First-principles data

PBEsol on HSE06 geometries predicts that the niobium interstitial (Nbᵢ) in diamond cubic Si in Fd3̄m (charge 0, spin 1/2, about C3v symmetry, nucleus: Si with 4 Si at 2.36 Å, 5.93 Å from the atom with the most spin, mean of 3 alike) (remark: sensitive to the k-mesh; the isotropic part lacks core polarization) has a ²⁹Si isotropic hyperfine coupling constant of -11.8 MHz and a ²⁹Si anisotropic HFCC A_aniso (A∥ = A_iso + 2A_aniso) of -1.03 MHz.

r²SCAN on HSE06 geometries gives the carbon-oxygen pair (Cᵢ–Oᵢ) in 4H-SiC (4H polytype, charge +1, spin 1/2, about Cs symmetry, nucleus: Si with 4 C at 1.85 to 1.89 Å, 2.46 Å from the atom with the most spin, mean of 2 alike) (remark: the isotropic part lacks core polarization) a ²⁹Si isotropic hyperfine coupling constant of -39.5 MHz and a ²⁹Si anisotropic HFCC A_aniso (A∥ = A_iso + 2A_aniso) of -4.18 MHz.

DD-PBE0 on HSE06 geometries predicts that Os on Si's site in α-quartz SiO2 in P3221 (charge +1, spin 1/2, about C2 symmetry, nucleus: Si with 4 O at 1.59 to 1.67 Å, 3.18 Å from the atom with the most spin, mean of 2 alike) (remark: the isotropic part lacks core polarization) has a ²⁹Si isotropic hyperfine coupling constant of 0.26 MHz and a ²⁹Si anisotropic HFCC A_aniso (A∥ = A_iso + 2A_aniso) of -0.59 MHz.

DD-PBE0 on HSE06 geometries gives the vacancy-vacancy pair (V_{N}–V_{Si}) in beta-Si₃N₄ (charge 0, spin 1/2, on the N site with 3 Si at a mean 1.73 Å, about Cs symmetry, nucleus: Si with 4 N at 1.62 to 1.78 Å, 3.39 Å from the atom with the most spin, mean of 2 alike) (remark: the isotropic part lacks core polarization) a ²⁹Si isotropic hyperfine coupling constant of 3.42 MHz and a ²⁹Si anisotropic HFCC A_aniso (A∥ = A_iso + 2A_aniso) of -0.35 MHz.